* ordered crystalline InGaZnO4, migration of the B interstitial, triply positive: HSE06 (remark: this method missed its lab check) activation energy for migration along [0 1 0] 1.30 eV
* Al2O3, Sn migration by the vacancy mechanism, corundum, on Al's site, paired with a vacancy of Al, charge -2: r2SCAN (remark: 1 of the search's elastic bands or relaxations gave no result, which could hide a lower path; this method missed its lab check) activation energy for migration in the (0 0 1) plane 2.40 eV
* Si (space group Fd-3m), Ru migration by the interstitial mechanism, diamond-cubic, charge 0, unpaired electrons: 2: HSE06 (remark: By the program's test, r2SCAN's top is a crossing of two electronic states, and not a smooth saddle) migration barrier for 3D diffusion 1.07 eV
* Sc6SbS4 (space group No. 63), migration of the S interstitial, path: the easiest: r²SCAN on a learned potential's paths activation energy for migration 1.38 eV